formula	symmetry	system	functional	remark	surface energy per unit area [J/m²]
WMoN2	P63/mmc	(11-20) surface, 5.6 Å film	PBE	doubtful: it includes the strain energy of another functional's geometry	2.32
rutile GeO₂	P4₂/mnm, #136	(100)-oriented surface, 11.2 Å film	revPBE	doubtful: it includes the strain energy of another functional's geometry	0.58
MgCd₂Zn₃O₆	C2, #5	(100)-oriented surface, 10.1 Å film	MACE-MPA-0 (machine-learned potential)	-	0.79
PdAsSe	P2₁3, #198	(110)-oriented surface, 4.3 Å film	r2SCAN	-	0.72
AlB2-type LuB₂	P6/mmm, #191	(112̄0)-oriented surface, 8.0 Å film	MACE-MPA-0 (machine-learned potential)	-	2.54
Ti₅VN₆	C2/m, #12	(100)-oriented surface, 18.8 Å film	LDA	doubtful: it includes the strain energy of another functional's geometry	1.56
MgSc2V2Cd	Cmmm	(100) surface, 7.6 Å film	PET-OMat-S (machine-learned potential)	-	1.12
ferroelectric orthorhombic HfO₂	-	(100)-oriented surface, 10.4 Å film	SCAN	doubtful: it includes the strain energy of another functional's geometry	1.54
AlNO₄	P2₁, #4	(100)-oriented surface, 11.6 Å film	PBE+D3	-	-0.43
Ti₂CN	P4/mmm, #123	(110)-oriented surface, 4.2 Å film	PET-MAD-S 1.6 (machine-learned potential)	-	1.80
Pt₂AgZn	P4/mmm, #123	(110)-oriented surface, 8.1 Å film	PBEsol	doubtful: it includes the strain energy of another functional's geometry	1.75
FePd	P63/mmc	(10-10) surface, 9.3 Å film	SevenNet-0 (machine-learned potential)	-	1.35
VMo₂GeSi₅	Cm, #8	(010)-oriented surface, 6.8 Å film	PBEsol	-	2.26
FeBiI	Pmn2₁, #31	(100)-oriented surface, 5.6 Å film	PBEsol	-	0.50
MoCoSi	Pnma	(100) surface, 9.1 Å film	MACE-MPA-0 (machine-learned potential)	-	3.21
rock-salt PbSe	Fm3̄m, #225	(001)-oriented surface, 9.2 Å film	PET-OMAD-S (machine-learned potential)	-	0.28
NaLiCl2	P4/mmm	(110) surface, 8.1 Å film	PBEsol	-	0.14
HfTiGe₂Si₂	F222, #22	(110)-oriented surface, 4.3 Å film	r2SCAN	-	1.28
CuSn₄	Ccce, #68	(010)-oriented surface, 12.1 Å film	PET-OMAD-S (machine-learned potential)	-	0.35
ThRu₂Ge₂	I4/mmm, #139	(100)-oriented surface, 6.4 Å film	r2SCAN	-	2.04
zinc-blende CdS	F4̄3m, #216	(110)-oriented surface, 14.5 Å film	PET-MAD-S 1.6 (machine-learned potential)	-	0.46
Ti₃CN₂	Immm, #71	(001)-oriented surface, 9.1 Å film	PET-MAD-S 1.6 (machine-learned potential)	-	3.00
L10 AuCu	P4/mmm	(110) surface, 6.0 Å film	WC	doubtful: it includes the strain energy of another functional's geometry	1.41
GaAl2P3	P3m1	(11-20) surface, 3.9 Å film	PBE	-	0.66